compound & system & method & remark & segregation energy at the preferred site with respect to the substitutional position in bulk Mo (negative = exothermic) [eV] \\
\hline
Ar at the coincidence interface of Mo(001) with TiN(001) & one solute atom per 0.79 nm², matched at 8:9 surface cells, rotated by 45°, TiN strained by -0.7% and -0.7% & RPBE & not checked against measurements; an idealized interface, with no sites tried inside the TiN & -3.69 \\
Ga at the Σ13 (510)[001] symmetric tilt grain boundary in bcc Mo & one solute atom per 0.76 nm² & GGA-PBEsol & the same calculation in r2SCAN missed its lab check & -0.58 \\
Hf segregant at the O-terminated Mo(110)/SiO$_2$(0001) coincidence interface (SiO$_2$ as α-quartz) & area per solute 1.19 nm², supercell with 17:6 surface cells, rotation angle 4.7°, in-plane strains in SiO$_2$ of -0.9% and -4.3% & GGA-PBEsol & not checked against measurements; an idealized interface, with no sites tried inside the SiO2; the partner has distorted & -1.54 \\